{"formula": "rhombohedral Ba2Ga2Se", "sg": "R-3m", "xc": "r²SCAN+rVV10, from the Fermi surface", "direction-averaged plasma frequency [eV]": 2.08}
{"formula": "YNiGe2", "sg": "Cmcm", "xc": "r²SCAN, from the Fermi surface", "direction-averaged plasma frequency [eV]": 4.54}
{"formula": "orthorhombic Lu2Y2ThIn3", "sg": "Cmcm", "xc": "r²SCAN, from the Fermi surface", "direction-averaged plasma frequency [eV]": 1.79}
{"formula": "monoclinic La2CuTe4", "sg": "P21/m", "xc": "r²SCAN+rVV10, from the Fermi surface", "direction-averaged plasma frequency [eV]": 3.07}
{"formula": "Y5Ru2", "sg": "C2/c", "xc": "PBE, from the Fermi surface", "direction-averaged plasma frequency [eV]": 1.77}
{"formula": "Nb2Al", "sg": "I4/mmm", "xc": "r²SCAN, from the Fermi surface", "direction-averaged plasma frequency [eV]": 3.92}
{"formula": "C14 Laves phase ZrTc2", "xc": "r²SCAN, from the Fermi surface", "direction-averaged plasma frequency [eV]": 3.89}
{"formula": "monoclinic Zr6P2O", "sg": "C2/m", "xc": "r²SCAN+rVV10, from the Fermi surface", "direction-averaged plasma frequency [eV]": 2.83}
{"formula": "orthorhombic ordered Sr0.5Ca0.5Ga3", "sg": "Imma", "xc": "r²SCAN+rVV10, from the Fermi surface", "direction-averaged plasma frequency [eV]": 3.77}
{"formula": "hexagonal Mn2BiSb", "sg": "P-6m2", "xc": "r²SCAN, from the Fermi surface", "direction-averaged plasma frequency [eV]": 4.46}
{"formula": "tetragonal Th2Pd2Se", "sg": "I4/mmm", "xc": "r²SCAN+rVV10, from the Fermi surface", "direction-averaged plasma frequency [eV]": 3.70}
{"formula": "tetragonal BaCu2Sb2", "sg": "P4/nmm", "xc": "r²SCAN, from the Fermi surface", "direction-averaged plasma frequency [eV]": 4.51}
{"formula": "monoclinic KHf2S4", "sg": "P2/m", "xc": "r²SCAN+rVV10, from the Fermi surface", "direction-averaged plasma frequency [eV]": 3.04}
{"formula": "tetragonal ReCu3Al2", "sg": "P4/nmm", "xc": "r²SCAN+rVV10, from the Fermi surface", "direction-averaged plasma frequency [eV]": 5.21}
{"formula": "hexagonal Ca2Ga2I", "sg": "P63/mmc", "xc": "r²SCAN+rVV10, from the Fermi surface", "direction-averaged plasma frequency [eV]": 2.10}
{"formula": "orthorhombic ThMoB4", "sg": "Cmmm", "xc": "r²SCAN, from the Fermi surface", "direction-averaged plasma frequency [eV]": 2.81}
{"formula": "orthorhombic LaZn2", "sg": "Imma", "xc": "r²SCAN, from the Fermi surface", "direction-averaged plasma frequency [eV]": 3.59}
{"formula": "orthorhombic NbPS", "sg": "Immm", "xc": "r²SCAN+rVV10, from the Fermi surface", "direction-averaged plasma frequency [eV]": 2.67}
{"formula": "SrAg4Cd", "sg": "P-6m2", "xc": "r²SCAN, from the Fermi surface", "direction-averaged plasma frequency [eV]": 6.15}
{"formula": "cubic CaSc3O4", "sg": "Pm-3m", "xc": "r²SCAN, from the Fermi surface", "direction-averaged plasma frequency [eV]": 6.19}
{"formula": "orthorhombic ThAsTe2", "sg": "Cmcm", "xc": "r²SCAN+rVV10, from the Fermi surface", "direction-averaged plasma frequency [eV]": 5.87}
{"formula": "orthorhombic YIr", "sg": "Pnma", "xc": "r²SCAN, from the Fermi surface", "direction-averaged plasma frequency [eV]": 1.91}
{"formula": "orthorhombic ZrNiSi3", "sg": "Cmmm", "xc": "r²SCAN, from the Fermi surface", "direction-averaged plasma frequency [eV]": 3.27}
{"formula": "orthorhombic YOsB2", "sg": "Pnma", "xc": "r²SCAN, from the Fermi surface", "direction-averaged plasma frequency [eV]": 1.83}
{"formula": "orthorhombic Y2TcRuSi2", "sg": "Pmn21", "xc": "r²SCAN, from the Fermi surface", "direction-averaged plasma frequency [eV]": 2.72}
{"formula": "cubic NaReO3", "sg": "Pm-3m", "xc": "PBEsol, from the Fermi surface", "direction-averaged plasma frequency [eV]": 6.15}
{"formula": "tetragonal Pa2HfIn4", "sg": "P4/mbm", "xc": "r²SCAN, from the Fermi surface", "direction-averaged plasma frequency [eV]": 2.63}
{"formula": "orthorhombic Ta6NbAl", "sg": "Pmm2", "xc": "r²SCAN, from the Fermi surface", "direction-averaged plasma frequency [eV]": 2.76}
{"formula": "cubic Zr3Pb", "sg": "Pm-3m", "xc": "r²SCAN, from the Fermi surface", "direction-averaged plasma frequency [eV]": 4.00}
{"formula": "MgNi2Sb", "sg": "Fm-3m", "xc": "r²SCAN, from the Fermi surface", "direction-averaged plasma frequency [eV]": 5.80}
{"formula": "CuTh2Te6", "sg": "Pm", "xc": "r²SCAN+rVV10, from the Fermi surface", "direction-averaged plasma frequency [eV]": 3.82}
{"formula": "orthorhombic Ti2Mo3Si3", "sg": "Fmm2", "xc": "r²SCAN+rVV10, from the Fermi surface", "direction-averaged plasma frequency [eV]": 2.02}